Simulation summary

PBEsol on HSE06 geometries run on wurtzite GaN in P63mc, Cd–Mn complex (Cd_Ga–Mn_Ga), charge 0, spin 3/2, about Cs symmetry, nucleus: Ga with 4 N at 1.93 to 1.96 Å, 3.21 Å from the atom with the most spin, mean of 2 alike (remark: the isotropic part lacks core polarization) finished: isotropic hf interaction constant a of ⁶⁹Ga = 36.7 MHz, axial hyperfine coupling constant b of ⁶⁹Ga (with A∥ = a + 2b) = 2.51 MHz
DD-PBE0 on HSE06 geometries run on β-Ga2O3, Mo substitutional on Ga, charge 0, spin 3/2, on the Ga site with 6 O at a mean 2.00 Å, about Cs symmetry, nucleus: Ga with 4 O at 1.83 to 1.86 Å, 3.33 Å from the atom with the most spin (remark: the isotropic part lacks core polarization) finished: isotropic hf interaction constant a of ⁶⁹Ga = 14.8 MHz, axial hyperfine coupling constant b of ⁶⁹Ga (with A∥ = a + 2b) = 0.77 MHz